Simulation summary

CuAu-ordered AlGaAs2, Ag substituting for Ga, an ordered alloy; HSE06; distance between Ag and its nearest neighbor As in the +1 charge state 2.57 angstrom; Ag off-site displacement, q = +1 0.04 angstrom; distance between Ag and its nearest neighbor As in the 0 charge state 2.53 angstrom; Ag off-site displacement, q = 0 0.03 angstrom